Simulation summary

- tetragonal ZnGa$_{2}$SiP$_{4}$ [I$\bar{4}$2m]: HSE06 computed E$_{gap}$ 2.14 eV
- MgSi [P21/m], dilute P solute: r2SCAN ΔH$_{sol}$(P) -0.59 eV, P solution enthalpy at saturation 1.01 eV, change in supercell volume due to one P atom -3.8 Å3, change in heat of solution ΔH$_{sol}$ on going from the elemental reference to saturation 1.60 eV
- monoclinic Ba$_{2}$Zn(PO$_{4}$)$_{2}$ [P2$_{1}$/c]: r2SCAN formation enthalpy -2.75 eV per atom
- CePdBi [F-43m], (100) surface: r2SCAN E$_{ad}$ (intact H$_{2}$S, r2SCAN) -0.59 eV
- Ti2MoZn [P4/mmm], (001) surface: the study of adsorption in HSE06+D4 (starting from r²SCAN's structures) CO adsorption energy (HSE06+D4) -3.54 eV
- tetragonal BaAu$_{2}$Se$_{2}$ [I4$_{1}$/amd]: r2SCAN formation enthalpy -1.02 eV per atom
- Li2Cd3Cl8 [C2/m]: r²SCAN+rVV10 formation enthalpy -1.62 eV per atom
- rhombohedral Sr$_{6}$Rh$_{5}$O$_{15}$ [R32]: r2SCAN net spin moment 0.00 Bohr magnetons per atom
- orthorhombic silver bismuth tetraiodide (AgBiI$_{4}$) [Imma]: optB86b-vdW mass per unit volume 6.02 g/cm³, decomposition energy ΔE$_{d}$ (compound minus competing phases) 20 meV per atom
- tetragonal Ti$_{8}$Si [I4/mmm]: r2SCAN bulk modulus B$_{0}$ 122 GPa
- orthorhombic CuBe$_{31}$O$_{32}$ [Fmm2]: HSE06 computed E$_{gap}$ 3.45 eV
- cubic PdIn$_{2}$ [Fm$\bar{3}$m]: r2SCAN formation enthalpy -0.48 eV per atom
- (010)-oriented orthorhombic Zr$_{3}$S surface [Cmcm]: r²SCAN+rVV10 γ$_{surf}$ 1.62 J/m^2
- orthorhombic Pd$_{2}$PtCu [Cmmm]: r2SCAN bulk modulus B$_{0}$ 203 GPa
- triclinic LaNb$_{2}$O$_{6}$ [P$\bar{1}$]: r2SCAN mass per unit volume 5.41 g/cm³, decomposition energy ΔE$_{d}$ (compound minus competing phases) 49 meV per atom, energy of cohesion 6.92 eV per atom
- monoclinic Sc$_{6}$Se$_{2}$S$_{3}$ [C2/m]: r²SCAN+rVV10 bulk modulus B$_{0}$ 89 GPa